Simulation summary

[PBEsol] rhombohedral ZrTiC(11-20) surface (#160), d_slab = 8.0 Å: specific surface energy = 2.78 J/m²
[PBEsol] GaPO4 (I-4), (100) surface, 4.9 Å film: mean distance to the closest neighbouring atom = 1.582 Å, vertical distance between the film's topmost and bottommost nuclei = 4.327 Å, minimum distance between any two atoms = 1.464 Å
[HSE03] TiSnO4 (I-4m2), (100) surface, 5.7 Å film: ionization potential (IP) = 7.25 eV
[LDA] HgZnTe2 (R3m), (11-20) surface, 11.3 Å film: ionization potential (IP) = 5.30 eV